| Formula | System | Theory | Remark | Joint adsorption energy of both molecules prior to reaction, with negative values for bound states [eV] | Energy of the separated products relative to the separated reactants [eV] | Energy of the adsorbed products relative to the separated reactants, before desorption [eV] | Energy change on desorption of the gaseous product [eV] |
|---|---|---|---|---|---|---|---|
| amorphous SiO2 (4.1 OH/nm²) | etch step (*O)2SiF2 + HF(g) + HF(g) → (*O)SiF3 + *OH + HF(g) (HF breaking the Si-O back bond, with a second HF as the proton's relay; once the site has reacted with 1 HF), starting geometry around one Si atom: Si-F bonds of 1.57 and 1.58 Å, Si-O bonds of 1.59 and 1.61 Å, in a cell of 1.45 nm² | HSE06-D3(BJ)//r2SCAN+rVV10 | not checked against measurements; one patch of a glass that a learned potential made; one site of one small amorphous model; the surface is metastable, as it has a lower form | -1.20 | -0.58 | -1.10 | 0.53 |